First-principles data

formula	theory	local spin moment on Os [μ_B]
rutile OsO$_2$	BEEF-vdW	0.00
hexagonal Laves phase ScOs$_2$	SCAN	0.00